Simulation summary

Formula & Space group & System & Method & Remark & Result \\
\hline
self-trapped holes (a peroxide at charge +2) in amorphous Ga-Zn oxide (Ga:Zn = 1:1) & - & - & DFT (r2SCAN) & a learned potential made the glass; not checked against measurements, and a related check on crystals missed & site-to-site spread (1σ) in the +2/0 transition level for sites at the top of the valence band 0.23 eV; inter-site SD of the +2/0 charge transition level (CTL) with respect to E_VBM, for sites at the top of the VB 0.19 eV \\
F⁻ loss from gaseous BF₃(thf) upon electron attachment to leave BF₂(thf) & - & thf: tetrahydrofuran & CCSD(T)//ωB97X-D3(BJ) & not checked against measurements & thermochemical threshold Eth(0 K) 4.14 eV \\
Co(acac)2 adsorbed on Co/Si-terminated CoSi(100) precovered with 14.1 Si per nm² & - & 1.56 nm² cell, acac: acetylacetonate & rev-vdW-DF2 & the surface itself rearranges; an adsorbed state may be short-lived & d(Co_ads–Si_surf), shortest 2.32 angstrom; d(C_ads–Si_surf), shortest 1.96 angstrom; d(O_ads–Si_surf), shortest 1.76 angstrom; longest carbon-carbon bond length in the adsorbate 1.52 angstrom; longest Co-O bond length in the adsorbate 1.95 angstrom; longest C-O bond length in the adsorbate 1.46 angstrom \\
luzonite Ga₃AlAs₄ & P4̄3m, No. 215 & phosphorus on the aluminum site, atomically ordered alloy & r²SCAN with HSE06 band edges & such peaks were too low in GaN & Eem (radiative e⁻ capture, initial charge +2) 0.75 eV \\
uncovered amorphous InGaZnO₄ & - & band of the antisymmetric deformation of CH3 bonded to Al (4 modes per cell) at the reacting site before the step AlMe2* → AlMe* + Me* (earlier: AlMe3 monomer dissociates at its bond to Me), simulation cell of 1.2 nm² & rev-vdW-DF2 & such values missed their lab check in r2SCAN+rVV10; one small patch, and a learned potential made the glass & intensity-weighted centroid of the harmonic frequencies 1397 cm-1 \\
Ag in the symmetric tilt Σ3(112)/[11̄0] GB of fcc Ir & - & substitutional at the most compressed Ir site, one solute per 0.72 nm² & DFT (r2SCAN) & this method missed its lab check & impurity segregation energy with respect to the substitutional position in bulk Ir (negative = attractive) 0.16 eV \\
wurtzite gallium mononitride & - & calcium–germanium defect pair (Ca_Ga–Ge_Ga), charge 0, atom: Ca with 4 N at 2.22 to 2.25 Å, part of the defect & r²SCAN ΔSCF & such values missed their lab check, which had only other elements & Ca 2p core-level shift with respect to Ca_Ga in the -1 charge state 0.52 eV; initial-state term of ΔEB(Ca 2p) (reference: Ca on the Ga site, defect charge -1) 0.51 eV; core-hole screening contribution to the Ca 2p binding-energy shift with respect to substitutional Ca_Ga with charge -1 0.01 eV \\
Si-Si oxidation in the SiH(SiH₃)₂-SiH₃ silicon cluster model by H₂O₂(aq) & - & no further explicit waters, etchant at 1 mol/L, one-step oxidation & B3LYP-D4/C-PCM & this method missed its lab check & ΔG at 25 °C from the lower to the upper of the two points defining the ωB97M-V barrier 168.0 kJ/mol \\
HfI₄ + TiCl₄ → HfClI₃ + TiCl₃I (gas-phase ligand exchange) & - & - & ωB97X-D3(BJ) & - & relative entropy ΔS of the singlet TS in step 2 of 2 at 298 K and 1 bar (separated reactants as zero) -160.1 J/(mol K); ZPE contribution to ΔH‡ referenced to infinitely separated reactants (singlet channel, step 2 of 2) 1.2 kJ/mol \\
a-In–Ga–Zn–O with cation ratio In:Ga:Zn = 4:1:1 & - & O atom (bonded to 4 In; 2.84 Å from the defect) at interstitial H (charge +1; as a hydroxyl; nearest metals Zn at 2.4 Å, Ga at 2.5 Å, In at 2.6 Å, In at 2.8 Å and In at 2.9 Å) & DFT (r2SCAN) & such values missed their lab check; a learned potential made the glass & ¹⁷O quadrupole coupling constant (C_Q) -1.08 MHz; electric field gradient asymmetry parameter 0.46 \\
a Si vacancy near the interface of HfO2/SiO2 on Si(001) & - & 7.2 Å into the Si from interface 1, the upper (001) face of Si against SiO2, at a site bonded to 4 Si, Fermi level at the VBM of Si, against Si & HISS & one site in one model; a nearby site is lower; a lower state of another sort isn't counted; not checked against measurements & formation energy (q = +2) 4.25 eV; formation energy (q = +1) 4.22 eV; formation energy (q = 0) 4.77 eV \\
Cl adatom on Si-terminated NiSi₂(111) at an Cl precoverage of 5.2 nm⁻² & - & A = 1.15 nm² & rev-vdW-DF2 & this method missed its lab check on clean surfaces & adsorbate binding energy (negative = attractive) -3.33 eV; ΔΔE_ads vs. clean surface (positive = weaker binding) 0.25 eV \\
Cl-covered Ge(110) & - & neutral S atom on Ge's site, 1.36 nm² cell & RPBE//r²SCAN+rVV10 & r2SCAN+rVV10 missed its lab check; includes a rearrangement of the surface; includes the strain of a crowded layer & E(layer 2) − E(layer 6) -1.34 eV; segregation energy from layer 6 to layer 4, negative if favorable -0.25 eV \\
individual Mg atom on the (111) surface of Au & - & - & transition-state theory on r²SCAN+rVV10 & this method missed its lab check on barriers; only a scale, as the barrier is under 3 kT & hop frequency per pathway in the easiest direction at 25 °C 3.8e+11 s⁻¹; hop frequency per pathway in the easiest direction at 100 °C 5.7e+11 s⁻¹; hop frequency per pathway in the easiest direction at 250 °C 9.2e+11 s⁻¹; hop frequency per pathway in the easiest direction at 400 °C 1.2e+12 s⁻¹ \\
TiAlN₂ & I4₁/amd, No. 141 & V_Al–Ar complex, Ar next to 6 N and 3 Ti and 5 Al, one Ti atom moved from its own site to a site of Al, including the vacancy's formation, Ar taken from Ar gas, removed Al referred to the pure element & r²SCAN+rVV10 on rescaled r²SCAN geometries & not checked against measurements & solution energy without ZPE correction 9.72 eV; energy of solution corrected for zero-point vibrations using r2SCAN frequencies 9.78 eV \\
zinc-blende SiGe & F-43m & P on Ge's site next to interstitial O, an ordered alloy, charge 0, spin 1/2, about Cs symmetry & hybrid DFT (HSE06) & this charge is never the stable one; probably depends on the cell's size; sensitive to the k-mesh & total net spin on germanium atoms 0.28 electrons; total net spin on oxygen atoms 0.03 electrons; total net spin on phosphorus atoms 0.12 electrons; total net spin on silicon atoms 0.57 electrons \\